Task: estimate the WC result for Pd3PtZn2 (space group #123).
Answer: density of electronic states g(E) within roughly 0.4 eV on either side of the Fermi level 0.641 states/eV per atom